Computed values

With r²SCAN, we obtain for Sc4GaAsTe2 (P2/m) an average interband dielectric loss factor ε″ over the 800–2500 nm band of 19. Calculations on Mg2RhIn3 (P63/mmc) with r²SCAN yield an ε″ (interband, 3 eV) of 14 and an ε″ (interband, 5 eV) of 5.2. Calculations on C12H15F3N4O2Sn (P-1) with r2SCAN+rVV10 yield a convex hull distance ΔE_hull of 226 meV/atom, a cohesion energy of 4.73 eV per atom, a crystal density of 2.07 g/cc and a spin-orbit-corrected formation energy per atom of -0.440 eV per atom. Calculations on La2HfRh3As4 (P-4m2) with r²SCAN yield a bare Drude plasma energy of 2.67 eV, a lowest unscreened intraband plasma energy over electric-field directions of 0.81 eV, a lowest-energy plasmon of 16.47 eV, a solar energy absorption of an opaque layer of 51 %, a luminous transmittance of a 10 nm thick film of 30 % and a spectral width of the indefinite-permittivity range of 0.00 eV.